1. clean surface of InGaZnO$_{4}$ in the amorphous phase, N atom (bonded to 2 C and Ti; one of 2 alike) of intact adsorbed Ti(NMe2)4, coverage 0.86 per nm²: r²SCAN ΔSCF on r²SCAN+rVV10 geometries (remark: its lab check passed, but had no case like this; one small patch, and a learned potential made the glass; at best metastable, as a reacted form is lower) N 1s BE (vs. E$_{vac}$ of the adsorbate-free surface, one-point calibration to experiment) 403.45 eV
2. a-Al$_{2}$O$_{3}$/a-SiO$_{2}$ interface with a nearby oxygen vacancy, 4.4 Å into the amorphous Al2O3 from interface 1, at a site bonded to 3 Al: TASK (remark: one site in one model; a metastable level in HSE06; includes a wider rearrangement of the stack; the same calculation in HSE06 missed its lab check) (+1/0) charge transition level above the VBM of amorphous Al$_{2}$O$_{3}$ 2.95 eV
3. gas-phase insertion reaction of SiCl$_{2}$ with MoCl$_{4}$ giving Mo(SiCl$_{3}$)Cl$_{3}$: r²SCAN-D4//ωB97X-D3(BJ) (remark: the same calculation in ωB97M-V missed its lab check on transition metals' reaction enthalpies) ΔH$_{rxn}$ at 298 K -168.6 kJ mol⁻¹
4. substrate-free Hf$_{0.5}$Zr$_{0.5}$O$_{2}$ film 5 cation layers thick, cut parallel to the (111) plane of the monoclinic P21/c crystal, Hf and Zr in alternate planes, with 4 H2O taken up on each face per 49 Å² cell: LDA on r²SCAN+rVV10 geometries (remark: not checked against measurements) energy with respect to the bulk monoclinic (P21/c) phase and isolated H$_{2}$O at 0 K -160.3 meV per cation
5. ligand exchange [WO$_{2}$(OH)$_{2}$(H$_{2}$O)$_{2}$] + C$_{2}$H$_{5}$NO$_{2}$ → [WO$_{2}$(C$_{2}$H$_{4}$NO$_{2}$)(OH)(H$_{2}$O)] + 2 H$_{2}$O in water, ligand, in any protonation state: acetohydroxamate: ωB97M-V/SMD//B3LYP-D4 with 12 explicit outer waters (remark: not checked against measurements, and ωB97M-V/SMD's mean absolute error on binding constants is 1.8 log units) log K at 25 °C 6.1, standard-state reaction Gibbs free energy (25 °C) -35.0 kJ mol⁻¹
6. the reaction Ti(NH)Cl4* → TiCl4* + NH* on N/Ti-terminated TiN(100): optB88-vdW//rev-vdW-DF2 (remark: the same calculation in rev-vdW-DF2 missed its lab check; the barrier may be too low, as DFT didn't follow the whole path) reaction barrier measured from the adsorbed reactant 1.99 eV
7. Si$_{0.5}$Ge$_{0.5}$(100)-(2×1), with one H on each dimer atom, after replacing 3.3 H per nm² by Br, reaction H(surface) + 1/2 Br2(g) → Br(surface) + 1/2 H2(g), 1.23 nm² cell: RPBE//r²SCAN+rVV10 (remark: r2SCAN+rVV10 missed its lab check on metals; one random arrangement of the alloy) average reaction energy from zero to this coverage -1.17 eV
8. a-In-Zn-O (cation ratio In:Zn = 1:3), Zn atom (bonded to 4 O; 3.69 Å from the defect) at an O vacancy (charge +2; the missing O was bonded to 1 In and 3 Zn; nearest metals In at 2.1 Å, Zn at 2.3 Å, Zn at 2.7 Å, Zn at 3.1 Å and Zn at 3.2 Å): r2SCAN meta-GGA (remark: not checked against measurements; a learned potential made the glass; without the cell's charged background, about 0.2 eV higher per unit of positive charge; with the core hole its sign may differ) initial-state chemical shift of the Zn 1s binding energy from its mean in the defect-free film 0.53 eV, initial-state Zn 1s core-level shift (CLS) from the same atom's binding energy in the pristine structure 0.40 eV
9. ligand redistribution Ta(CH$_{3}$)$_{3}$Cl$_{2}$(g) + Si$_{2}$H$_{6}$(g) → TaH(CH$_{3}$)$_{3}$Cl(g) + SiH$_{3}$SiH$_{2}$Cl(g): transition-state theory with Eckart tunneling on ωB97M-V//ωB97X-D3(BJ) (remark: not checked against measurements) log₁₀ reaction probability per collision (100 °C, high-pressure limit) -20.8, log₁₀ reaction probability per collision (200 °C, high-pressure limit) -17.5, log₁₀ reaction probability per collision (300 °C, high-pressure limit) -15.3, log₁₀ reaction probability per collision (400 °C, high-pressure limit) -13.8
10. the reaction CH3O* → CH3* + O* on Ru/Si-terminated CsCl-type RuSi(110): r²SCAN+rVV10//rev-vdW-DF2 (remark: not checked against measurements) reaction energy for separately adsorbed reactants and products -0.37 eV
11. 4-layer WS$_{2}$ vdW stack with AbA/BcB/CaC/AcA interlayer registry, sites lettered from the bottom, anions in capitals: rev-vdW-DF2 (remark: not checked against measurements) calculated bandgap 1.11 eV
12. Si–O bond cleavage in Si(OH)F$_{2}$-OH by HF with H$_{3}$O⁺ in aqueous solution, 3 further explicit waters, etchant at 1 mol/L, its parts already together, associative path: DLPNO-CCSD(T)/CBS//B3LYP-D4 plus ωB97M-V/SMD solvation (remark: this method missed its lab check; the change with temperature is unreliable) lg(k/s⁻¹) per bond from Eyring theory at 80 °C and c(preassociated etchant) = 1 mol/L 3.7
13. RuF3 adsorbed on Al-terminated RuAl(100) precovered with 4.7 I per nm², 1.07 nm² cell: rev-vdW-DF2 nearest surface Al distance from adsorbate Ru 2.50 angstrom, shortest adsorbate-surface Ru-Ru bond length 3.09 angstrom, nearest surface Al distance from adsorbate F 1.76 angstrom, longest Ru-F bond length in the adsorbate 2.13 angstrom
14. gaseous ZnEt(NEt2), name: (diethylamido)(ethyl)zinc: ωB97M-V without VV10//ωB97X-D3(BJ) molecular dipole moment 0.10 D
15. (-111) facet of monoclinic HfO$_{2}$ hydroxylated to 2.3 terminal and 2.3 bridging OH sites per nm², gain peak (mostly the symmetric C-H stretch of CH3 bonded to Si) in the infrared difference spectrum (after less before, reacting groups only, field normal to the surface, 20 cm-1 line width) of the step O-H* + SiMe3Cl → O-SiMe3* + HCl, 1.3 nm² cell: r²SCAN+rVV10 (remark: not checked against measurements; the product may have lower forms) ΔI$_{IR}$ gained per cell (equal-height single line) 1.6 km/mol
16. SiF$_{2}$CH$_{3}$* → CH$_{3}$* + SiF$_{2}$* on Ni/Si-terminated NiSi(111): optB88-vdW//rev-vdW-DF2 (remark: the same calculation in rev-vdW-DF2 missed its lab check; a stray imaginary mode, so a lower structure may lie near) reaction barrier measured from the adsorbed reactant 1.01 eV